First-principles data

MnO2 (P4_2nm, #102) (-1% equibiaxial strain in (001)) was studied in DFT-PBE, where its unit-cell parameter a equals 4.394 angstrom, its unit-cell edge length c equals 2.892 angstrom, its ρ_calc equals 5.170 g/cc, its ⟨dNN⟩ equals 1.868 angstrom, its minimum first-shell distance around Mn equals 1.868 angstrom and its maximum first-shell Mn–neighbour separation r_max equals 1.900 angstrom. In the lab, unstrained MnO2 (pyrolusite, P42/mnm) shows a density of 5.026 g/cm³ (specific gravity).

Ca4FeWO8 (Cmmm, #65) was studied in PBE+U, where its net magnetic moment μ equals 0.00 μB per atom.

ZrTiSi2 (P2_1/m, #11) (+1% biaxial strain parallel to (010), zero out-of-plane strain) was studied in MACE-MPA-0 (machine-learned potential), where its E_strain equals 3.439 meV per atom and its mean in-plane stress σ∥ (positive = tensile) equals 3.304 GPa.

Within DFT-PBEsol, alpha-Ti3AlC2 is found to have an E_form of -0.83 eV atom⁻¹.

Within HSE06@PBE, Cd2HfGeO6 (R3) (at 4 GPa) is found to have a calculated lowest direct bandgap of 3.895 eV.

Within PBE+D3, MgCdZnO3 (P3m1) (+4.5% uniaxial strain along [0001]) (remark: without LO-TO splitting) is found to have a highest-frequency Γ mode without LO–TO splitting of 570 cm-1.

Within DFT-PBE, CdTiO2S (P4/mmm) is found to have a mean atomic volume of 15.0 A^3/atom.

Within DFT-PBEsol, Nb2W5 (C2/m, #12) (-1.5% equibiaxial strain in (010)) is found to have a density of states within about 0.2 eV of the Fermi energy of 0.426 states/eV per atom, an E_strain of 11.49 meV per atom and a mean in-plane stress σ∥ (positive = tensile) of -7.541 GPa.

Within HSEsol, GeSiN2O (Cc, #9) is found to have a calculated lowest direct bandgap of 5.211 eV.

Within DFT-PBE, PtNiGe2 (Pmn2_1, #31) (ε_[001] = +2%, uniaxial) is found to have a mean atomic volume of 15.5 A^3/atom.

Within DFT (LDA), ZnTiWO6 (Cm, #8) is found to have a mean atomic volume of 11.3 A^3/atom.

B2 YZn (Pm-3m) (+2% biaxial strain in the (111) plane) was studied in PET-MAD-S 1.6 (machine-learned potential), where its softest optical mode frequency at q = 0 (negative if unstable) equals 129.2 cm-1.